Calculated properties

According to HSE06 hybrid DFT, RhGeO4 in Cmmm has an elastic-constant Debye temperature TD of 653.8 K.

According to DFT (PBEsol), triclinic Cs2S2O5 in P1 has an elastic-constant Debye temperature TD of 148.7 K.

At the DFT (PBEsol) level, tetragonal Cs2CaMgBi2 in P-4m2 shows an elastic-constant Debye temperature TD of 132.6 K.

According to DFT (PBEsol), Mg2HgZn2Te5 in R3m has an elastic-constant Debye temperature TD of 177.6 K.

At the DFT (PBEsol) level, rhombohedral NaLaSSe in R3m shows an elastic-constant Debye temperature TD of 254.5 K.

At the DFT (PBEsol) level, monoclinic Rh2CuAl5 in Pm shows an elastic-constant Debye temperature TD of 486.2 K.

At the HISS level, trigonal SrZnO2 in P3121 shows an elastic-constant Debye temperature TD of 362.8 K.

According to DFT (PBEsol), tetragonal Mo2RhPt in P4/mmm has an elastic-constant Debye temperature TD of 472.4 K.